crystal & space group & case & theory & formation energy [eV per atom] \\
\hline
triclinic NbSb$_{3}$N$_{36}$ & P1 & without spin polarization & r2SCAN+rVV10 & 0.5 \\
monoclinic AlCaSrSbO$_{6}$ & Pc & - & r2SCAN meta-GGA & -2.8 \\
Zn15Hf16GeO48 & R3 & - & r2SCAN meta-GGA & -2.8 \\
Ti2AgHg & P4/nmm & - & r2SCAN meta-GGA & 0.0 \\
trigonal Li$_{3}$SbAs$_{2}$O$_{9}$ & P$\bar{3}$ & - & r2SCAN+rVV10 & -1.8 \\
rhombohedral Pt$_{6}$Nb$_{4}$Ti$_{5}$B$_{18}$ & R$\bar{3}$m & - & r2SCAN meta-GGA & -0.8 \\
tetragonal Co$_{2}$KS$_{2}$ & I4/mmm & - & r2SCAN meta-GGA & -0.7 \\
orthorhombic Ti$_{2}$Si & Fddd & - & r2SCAN meta-GGA & -0.7 \\
monoclinic AuLa$_{2}$Cs$_{3}$S$_{4}$ & P2$_{1}$/m & - & r2SCANh & -1.8 \\
Co28Ni & I-43m & - & r2SCAN meta-GGA & 0.0 \\
orthorhombic AlGaInOs & Pmn2$_{1}$ & - & r2SCAN+rVV10 & -0.2 \\
Rb(HNO3)3(NO3) & P63 & - & r2SCAN+rVV10 & -0.7 \\
hexagonal TaAlN$_{2}$ & P6$_{3}$/mmc & - & r2SCAN meta-GGA & -1.4 \\
cubic LuK$_{3}$F$_{6}$ & Ia$\bar{3}$ & - & r2SCAN+rVV10 & -3.6 \\
monoclinic Au$_{2}$Ir$_{2}$RhZr & C2/m & - & r2SCAN meta-GGA & -0.5 \\
tetragonal PbPt$_{8}$ & I4/mmm & - & r2SCAN meta-GGA & 0.0 \\